{"compound": "BIn2P3", "space_group": "I-4m2, #119", "system": "-3% uniaxial strain along [001]", "method": "DFT-PBEsol", "minimum optical phonon frequency ω_min at the Γ point (imaginary modes negative) [1/cm]": 50.25, "mean κ_lat (T = 300 K) [W/(m·K)]": 10.13, "κ_lat ⊥ c at 300 K [W/(m·K)]": 11.45, "direction-averaged lattice contribution to the thermal conductivity at 300 K with every element isotopically pure [W/(m·K)]": 10.17}